[HSE06] InGaZnO4 (indium gallium zinc oxide) (space group P2/m), pair made of Li at the Zn position and N at the O position, Ga and Zn ordered in rows, charge +1, spin 1/2, on the O site with 2 Ga and 2 Zn at a mean 2.03 Å, about C1 symmetry, nucleus: O with 1 N at 1.35 Å and 1 In at 2.16 Å, 1.35 Å from the atom with the most spin (remark: this charge is never the stable one): net p-electron spin within the atom's projector augmented-wave sphere = 0.296 electrons
[PBEsol] hydroxylated MgO(111), with 13.1 bridging OH per nm², band of the O-H stretch of OH bonded to three Mg (6 modes per cell) at the reacting site before the step O-H* + HfCl4 → O-HfCl3* + HCl, 0.9 nm² surface cell (remark: not checked against measurements): surface-normal component of the infrared intensity per cell = 14 km/mol
[PBEsol] Ruddlesden-Popper Sr3Ti2O7, (001) film clamped to the lattice of SrMoO3, space group Cmc21 (remark: not checked against measurements; functionals give different space groups): lowest zone-centre optical mode frequency (24-atom cell, LO–TO splitting neglected) = 48 1/cm, highest long-wavelength optical phonon frequency (24-atom cell, no longitudinal-transverse splitting) = 784 1/cm
[RPBE//rev-vdW-DF2] CF3C(O)CC(CF)O on Al-terminated θ-CuAl2(001) (remark: the same calculation in rev-vdW-DF2 missed its lab check; the surface itself rearranges; some starts fell apart, so it may be short-lived): formation energy w.r.t. H2O(g) + CH4(g) + HF(g) + H2(g) = 9.94 eV
[r²SCAN+rVV10] intact Al–O bond near the amorphous Al2O3/amorphous InGaZnO4 interface, 0.3 Å into the amorphous InGaZnO4 from interface 1, total charge 0, reaction: among the atoms of Al-O + H2, a step that breaks In-O, Zn-O, Zn-O and H-H and forms Zn-O, Zn-H, Zn-O and O-H (remark: one path at one site in one model; a more direct path may be much lower; not checked against measurements): relative energy of the transition state (zero: separated neutral site and H2 gas molecule) = 2.02 eV
[DD-PBE0 on HSE06 geometries] β-Si3N4 (space group P63/m), interstitial N, charge 0, spin 1/2, about Cs symmetry, nucleus: N with 1 N at 1.31 Å and 2 Si at 1.70 to 1.75 Å, part of the defect, 1.31 Å from the atom with the most spin: isotropic ¹⁴N hfcc = 12.5 MHz, dipolar hyperfine coupling T of ¹⁴N (A∥ = A_iso + 2T) = 20.9 MHz, Voronoi atomic spin population ρ = 0.382 electrons
[HSE06 on r²SCAN geometries] amorphous oxide with a metal composition of In:Ga:Zn = 5:1:6, In atom (bonded to 6 O at 2.08 to 2.61 Å), melt-quench model no. 1, without defects (remark: such values missed their lab check, which had only other elements; a learned potential made the glass): ¹¹⁵In C_Q = 329 MHz
[r²SCAN with HSE06 band edges] hexagonal gallium mononitride, Fe at the Ga position (remark: this method missed its lab check): lowest thermodynamically stable charge state = -1 e
[r2SCAN] Mo3Si (space group Pm-3n), interstitial H, another low site, H next to 1 Si and 3 Mo, 1.63 Å from the nearest ideal Si site: H Bader charge = -0.59 e, H Bader volume = 3.6 Å3
[scalar-relativistic r²SCAN] pair of neutral P and Se atoms in vacuum, lowest electronic state found, positive when Se carries the partial positive charge: μ at 1.1 Å separation = 1.30 D, μ at 1.2 Å separation = 1.13 D, μ at 1.3 Å separation = 1.01 D, μ at 1.4 Å separation = 0.90 D, μ at 1.5 Å separation = 0.80 D, μ at 1.6 Å separation = 0.67 D
[HSE06-D3(BJ)//r²SCAN+rVV10] am-HfO2 with 6.7 F per nm² of surface, reaction HfI4* → Hf vacancy + HfI4(g) at a top Hf atom (originally bonded to 5 F and 1 O), 1.19 nm² supercell (remark: not checked against measurements; a state may be metastable; one patch of a glass that a learned potential made; the surface is metastable, as it has a lower form): etch product desorption energy = 4.51 eV
[HSE06 on r²SCAN geometries] amorphous oxide with a metal composition of In:Ga:Zn = 4:1:1, O atom (bonded to 2 In and 1 Ga at 1.81 to 2.28 Å), melt-quench model no. 2, without defects (remark: such values missed their lab check; a learned potential made the glass): ¹⁷O quadrupolar coupling constant C_Q = 4.90 MHz
[rev-vdW-DF2] dissociation of adsorbed SiH2Cl2 into adsorbed SiH2Cl and an adsorbed Cl atom on Si-terminated PtSi(011) (axes b < a < c): TS Cl···Si distance (bond cleavage) = 2.43 angstrom, imaginary frequency of the transition state (magnitude, rigid slab) = 208 1/cm, q_ads(TS), net Bader charge = -0.18 e, ZPVE correction to the forward barrier height = -0.05 eV
[RPBE//rev-vdW-DF2] CH3NH2 on Si-terminated TaSi2(10-12) (remark: the same calculation in rev-vdW-DF2 missed its lab check): binding energy to the surface (negative if bound) = -0.43 eV, ΔE_form with CH4, NH3 and H2 gases as the energy reference = 0.73 eV
[r²SCAN with a full core hole] amorphous oxide with a metal composition of In:Ga:Zn = 10:1:1, O atom (neighbours Ga at 1.89 Å (which has 5 O), In at 2.16 Å (6 O), In at 2.26 Å (6 O), In at 2.33 Å (6 O)), quenched sample no. 3, free of defects, convolved with a 1 eV broadening function, energies calibrated on the observed peak of ZnO (remark: such values missed their lab check; a learned potential made the glass): O K-edge absorption onset at a cross section of 0.25 Mb = 531.82 eV, center of mass of the O K-edge XAS spectrum between 528 and 548 eV = 538.63 eV, X-ray absorption peak energy Ep (O K edge, 1st of 4 peaks) = 534.7 eV, position of the 2nd of 4 oxygen K-edge absorption peaks = 537.9 eV, O K-edge photoabsorption peak location (no. 3 of 4) = 540.9 eV, O K-edge XAS peak position (4th of 4 peaks) = 546.6 eV
[scalar-relativistic Hartree-Fock] pair of neutral O and Xe atoms in vacuum, ΔE = E_pair − ΣE_atom, lowest electronic state identified (remark: not checked against measurements): E_int at R = 0.2 Å = 7917.2 eV, E_int at R = 0.25 Å = 4883.9 eV, E_int at R = 0.3 Å = 3227.0 eV, E_int at R = 0.35 Å = 2252.6 eV, E_int at R = 0.4 Å = 1622.4 eV, E_int at R = 0.45 Å = 1182.8 eV
[HSE06] defect complex of an oxygen vacancy and an added sulfur atom near the a-SiO2/a-InGaZnO4 heterointerface (model 2), 6.6 Å into the a-InGaZnO4 from interface 1 (remark: one site in one model): spin-only total magnetic moment of the supercell, charge state 0 = 0.00 μ_B, minimum bond length at the S atom (S–Ga bond), charge state 0 = 2.235 angstrom, Q(S) from IAO analysis, charge state 0 = -0.22 e
[ωB97M-V//ωB97X-D3(BJ)] gas-phase dissociative ionization e⁻ + GeEtCl → GeEt + Cl⁺ + 2 e⁻ (remark: not checked against measurements): thermodynamic threshold energy at 0 K = 17.16 eV
[HSE06-D3//r²SCAN+rVV10] clean p(2×2) Ge(100) with tilted (buckled) surface dimers and adsorbed SO2, intact molecule, surface coverage 0.78 nm^-2 (remark: the same calculation in r2SCAN+rVV10 missed its lab check): ΔE_ads (negative means binding) = -1.40 eV
[PBEsol] Cu (copper) (space group Fm-3m), substitutional S on the Cu site at the 1/2⟨110⟩ 60° dislocation, Burgers vector b = 1/2⟨110⟩, ξ = ⟨110⟩, glide on (111), linear defect density of 1 per 7.6 Å: dNN(S) at the dislocation core = 2.36 angstrom, q_Löwdin(S) at the dislocation core = -0.66 e, distance from the dislocation core center to the most stable site = 3.4 angstrom, excess Voronoi cell volume at its preferred segregation site in the solute-free core = -2.9 %
[transition-state theory on optB88-vdW//r²SCAN+rVV10] Cu2O(100) model of the Cu native oxide, with 5.6 bridging OH sites per nm², tricarbonyl(trimethylenemethane)ruthenium adsorbed, surface cell area 1.43 nm² (remark: not checked against measurements): Arrhenius activation energy for molecular desorption (250 °C) = 0.63 eV, log10 of the rate constant for non-dissociative desorption in s⁻¹ at 150 °C = 9.4, log10 of the rate constant for non-dissociative desorption in s⁻¹ at 250 °C = 10.8, log10 of the rate constant for non-dissociative desorption in s⁻¹ at 350 °C = 11.8, log10 of the rate constant for non-dissociative desorption in s⁻¹ at 450 °C = 12.5
[r²SCAN+rVV10] α-cristobalite SiO2(101) at a single-silanol coverage of 4.9 groups/nm², etch step (*O)3ZrF + HF(g) → (*O)2ZrF2···*OH (HF adding across the Zr-O back bond; Zr in place of the reacting Si atom), cell area 1.63 nm²: length of the new zirconium–fluorine bond in the reaction product = 1.97 angstrom, length of the new oxygen–hydrogen bond in the reaction product = 0.98 angstrom
[HSE06] monoclinic gallium sesquioxide, Hg at the Ga position, lowest formation energy configuration for each q (remark: the supercell may bias an open shell's anisotropy; not checked against measurements): change in defect formation energy at -1.5% volumetric strain under hydrostatic deformation, charge state 0 = 192 meV, change in defect formation energy at +1.5% volumetric strain under hydrostatic deformation, charge state 0 = -188 meV, E_form(ε_biax = -2%) − E_form(ε_biax = 0), (001) plane, q = 0 = 376 meV, E_form(ε_biax = +2%) − E_form(ε_biax = 0), (001) plane, q = 0 = -395 meV, change in defect formation energy at -1% strain under uniaxial stress along [100], charge state 0 = 16 meV, change in defect formation energy at +1% strain under uniaxial stress along [100], charge state 0 = -18 meV
[PBEsol (partly with r²SCAN force constants) + T-matrix and Boltzmann transport] cubic diamond (carbon), interstitial Co atom, q = -1, defect density 1×10²⁰ cm⁻³, RTA at 300 K, without phonon-carrier scattering (remark: the same calculation in r2SCAN missed its lab check on dopants that give free carriers; from a small supercell, whose images affect the defect strongly): frequency at which the cumulative κL reaches 50% of its total = 6.5 THz, phonon mean free path ℓ at which the normalised accumulated κ is 50% = 210 nm